Computed values

Q: What does hybrid DFT (HSE06) give for the neutral Zr vacancy (site 1 of 2) in Zr₂TiGeO₈ [P1, #1] (supercell size: 36 atoms)?
A: The average outward displacement of the defect's nearest neighbors is 0.238 Å and the maximum change in position of a host atom is 0.838 Å.

Q: What does optPBE-vdW give for the neutral Ge vacancy (4-fold site) in Sr₂Cu₄AlGe₃ [P4̄m2, #115] (supercell size: 30 atoms)?
A: The DOS within ~0.4 eV of EF is 0.470 states/eV per atom.

Task: estimate the r²SCAN+SOC result for the (001) surface of Ti₅Mo [P1̄, #2] (t_film = 13.2 Å).
Answer: work function Φ 4.29 eV

Q: What does DFT (r2SCAN) give for Sb replacing P (site 6 of 6) in In₄Ga₃P₆As [Imm2, #44] (substitution level 1/12)?
A: The a-axis length is 4.090 Å, the unit-cell parameter b is 4.082 Å, the c lattice constant is 40.70 Å, the mean dopant–neighbour distance over the 4 closest atoms is 2.668 Å and the volume change per atom is 2.461 %.

Task: estimate the MACE-MPA-0+D3(BJ) (machine-learned potential) result for Ba₃Sc₄O₉ [R3̄m, #166].
Answer: E_form -3.45 eV/atom

Q: What does DFT (PBEsol) give for the (010) surface of Ir₆Zn₅Ge [Cmmm, #65] (t_film = 12.7 Å)?
A: The surface energy σ is 2.07 J/m².

Q: What does DFT (PBEsol) give for the neutral Fe vacancy (site 1 of 3) in Fe₇Ir [I4/mmm, #139] (32-site supercell, μ_Fe at the Fe-rich limit)?
A: The defect formation energy is 2.12 eV.

Task: estimate the DFT (r2SCAN) result for SnGeTe₃ [P3̄1m, #162] (remark: doubtful: it includes the strain energy of another functional's geometry).
Answer: E_form -0.16 eV/atom

Q: What does DFT (PBEsol) give for the (101̄0) surface of TiMnGaC [P6₃mc, #186] (t_film = 7.7 Å)?
A: The theoretical band gap is 0.00 eV.

Q: What does PET-OMat-S (machine-learned potential) give for the neutral Mo vacancy (site 2 of 2) in Mo₂Rh₃Co₃ [P6̄m2, #187] (24-atom supercell, referenced to the pure elements)?
A: The defect formation energy is 2.50 eV.

Task: estimate the PET-OMat-S (machine-learned potential) result for a neutral Al vacancy in CaMgZn2Al [I-4m2] (25-atom cell, from the pure elements).
Answer: defect formation energy 1.11 eV

Q: What does hybrid DFT (HSE06) give for the (101̄1) surface of Ta₂Nb₅Co₆ [R3̄m, #166] (t_film = 12.6 Å) (remark: doubtful: it includes the strain energy of another functional's geometry)?
A: The surface energy σ is 3.07 J/m².

Task: estimate the GAM result for Pd replacing Ni (next to 3 Al, 1 Cu, 3 Ni and 4 Ti) in Ti₂Ni₃CuAl₂ [P3m1, #156] (substitution level 1/12) (remark: doubtful: it includes the strain energy of another functional's geometry).
Answer: substitutional energy 0.26 eV

Q: What does r²SCAN+SOC give for Mg₄Pd₃In [P4/mmm, #123]?
A: The DOS within ~0.4 eV of EF is 0.331 states/eV per atom.

Task: estimate the PBEsol+DMFT result for Pb substituting for Sn in VSnO2 [R-3m] (25% Pb).
Answer: largest lasting magnetic moment of any d shell in the paramagnetic regime 1.955 Bohr magnetons and largest instantaneous d-electron local moment 2.163 Bohr magnetons

Q: What does rVV10 give for the neutral F vacancy (site 1 of 3) in VB₂F₈ [C2/m, #12] (supercell size: 33 atoms)?
A: The net μ_spin per cell is 10 Bohr magnetons and the maximum local spin moment is 2.565 Bohr magnetons.

Q: What does MACE-MPA-0 (machine-learned potential) give for Y replacing Pd in L12 PdCu₃ [Pm3̄m, #221] (substitution level 1/8)?
A: The substitutional energy is 0.62 eV.

Q: What does hybrid DFT (HSE06) give for CaGe4O9 [C2]?
A: The theoretical band gap is 5.22 eV.

Task: estimate the hybrid DFT (HSE06) result for a (100)-cut slab of Ag₂Sn (thickness ≈ 7 Å, In substituted for the outermost Sn) (remark: doubtful).
Answer: DOS within ~0.2 eV of EF 0.321 states/eV per atom

Q: What does TASK give for spinel cadmium indate?
A: The theoretical largest energy gap near the Fermi level is 2.589 eV and the theoretical energy gap between occupied and unoccupied states is 2.589 eV.

Task: estimate the DFT (PBEsol) result for the neutral Al vacancy (next to 4 Al and 4 Ti) in TiRuAl₂ [F4̄3m, #216] (32-atom supercell, referenced to the pure elements) (remark: doubtful).
Answer: defect formation energy 1.32 eV

Task: estimate the GAM result for O replacing N (3-fold site) in NaHf₂N₃ [P3̄m1, #164] (dopant: O, 8.33%).
Answer: theoretical largest energy gap near the Fermi level 1.621 eV and theoretical energy gap between occupied and unoccupied states 0.000 eV

Q: What does PET-OMAD-S (machine-learned potential) give for a neutral Zn vacancy in Cd2ZnTe3 [P1] (36-atom cell, from the pure elements)?
A: The defect formation energy is 1.99 eV.

Task: estimate the DFT (r2SCAN) result for Al substituting for In in ScPt6In [P4/mmm] (1 in 4).
Answer: a-axis length 3.990 Å, c lattice constant 7.953 Å, mean dopant–neighbour distance over the 12 closest atoms 2.780 Å and volume change per atom -1.148 %

Q: What does PET-OMat-S (machine-learned potential) give for the (001) surface of Ti₅Ru₆Al [Immm, #71] (t_film = 19.3 Å)?
A: The surface energy σ is 2.63 J/m².

Task: estimate the DD-r²SCANH result for RbZnInAs2 [C2/m].
Answer: theoretical largest energy gap near the Fermi level 1.308 eV and theoretical energy gap between occupied and unoccupied states 1.308 eV

Task: estimate the DFT (r2SCAN) result for Ni₄CuAl₅ [P4/mmm, #123].
Answer: DOS within ~0.2 eV of EF 0.360 states/eV per atom

Q: What does HSE12s give for the (001) surface of Mn2Fe5 [P-1] (12.3 Å film) (remark: doubtful: it includes the strain energy of another functional's geometry)?
A: The surface energy σ is 1.35 J/m².

Task: estimate the PET-OMat-S (machine-learned potential) result for Hf₃Pd₃BiSb₂ [P6̄2m, #189].
Answer: E_form -0.44 eV/atom

Q: What does r²SCAN+SOC give for Hf substituting for Nb in Nb4O5 [P42/nmc] (1 in 16)?
A: The DOS within ~0.4 eV of EF is 0.283 states/eV per atom.

Task: estimate the r²SCAN+SOC result for the (110) surface of MgZn₂Te₃ [Cmc2₁, #36] (t_film = 12.8 Å) (remark: doubtful: it includes the strain energy of another functional's geometry).
Answer: surface energy σ 0.29 J/m²

Q: What does DFT (r2SCAN) give for Hf replacing In (site 1 of 4) in In₂GaAs₂Sb [Pm, #6] (dopant: Hf, 12.5%)?
A: The a-axis length is 7.527 Å, the unit-cell parameter b is 4.335 Å, the c lattice constant is 10.59 Å, the mean dopant–neighbour distance over the 4 closest atoms is 2.649 Å and the volume change per atom is 0.740 %.